adsorbed N2O on bare Cu(100), intact molecule, surface coverage 0.99 nm^-2 | rev-vdW-DF2 (remark: at best metastable, as a reacted form is lower in r2SCAN+rVV10) | shortest bond from adsorbate N to surface Cu: 1.91 Å